compound; symmetry; case; theory; remark; result
TaN; #187; Li dissolved, chemical-potential range limited by precipitation of the pure elements or by vacancies forming spontaneously, without other compounds as competing phases; r2SCAN; "not checked against measurements; a structure wasn't relaxed in its final electronic state"; "activation energy for interstitial diffusion at equilibrium under Ta-rich conditions, referenced to the most stable site 6.54 eV; activation energy for interstitial diffusion at equilibrium under N-rich conditions, referenced to the most stable site 9.20 eV"
Ta2C; P-3m1; dissolved Re, rich limits set by the pure elements or spontaneous vacancies, ignoring other compounds; r2SCAN; not checked against measurements; "activation energy for interstitial diffusion at equilibrium under Ta-rich conditions, referenced to the most stable site 8.80 eV; activation energy for interstitial diffusion at equilibrium under C-rich conditions, referenced to the most stable site 9.89 eV"
WC; #187; Pd dissolved, chemical-potential range limited by precipitation of the pure elements or by vacancies forming spontaneously, without other compounds as competing phases; RPBE on r2SCAN geometries; not checked against measurements; "activation energy for interstitial diffusion at equilibrium under W-rich conditions, referenced to the most stable site 9.23 eV; activation energy for interstitial diffusion at equilibrium under C-rich conditions, referenced to the most stable site 9.64 eV"
CoSi2; #225; V dissolved, chemical-potential range limited by precipitation of the pure elements or by vacancies forming spontaneously, without other compounds as competing phases; RPBE on r2SCAN geometries; not checked against measurements; "activation energy for interstitial diffusion at equilibrium under Co-rich conditions, referenced to the most stable site 3.07 eV; activation energy for interstitial diffusion at equilibrium under Si-rich conditions, referenced to the most stable site 3.07 eV"